Calculated properties

When the reaction Si2Cl6 → SiCl3* + SiCl3* (dissociative adsorption; SiCl3 = trichlorosilyl) on bare anatase TiO2(101) (1.16 nm² cell) is calculated with r2SCAN+rVV10 (remark: charges from the smooth valence density), the net Bader charge of the reacting Ti at the TS is 2.26 e and the net Bader charge of the reacting O at the TS is -1.48 e.